{"compound": "near-interface Ge dangling bond with two Si and one Ge back-bonds at SiO2 on strain-relaxed Si0.25Ge0.75(001)", "system": "1.4 Å into the Si0.25Ge0.75 from interface 1, total charge 0, reaction: Ge• + H2 → Ge-H + H", "method": "HSE", "remark": "one path at one site in one model; the released atom ends up bonded, not free; this method missed its lab check", "E_IS − E(DB⁰) − E(H2, gas) [eV]": 0.20, "E_TS − E(DB⁰) − E(H2, gas) [eV]": 1.59, "ΔE_FS vs. DB⁰ + H2(g) [eV]": 0.44, "total-energy change from separated reactants to separated products [eV]": 1.47}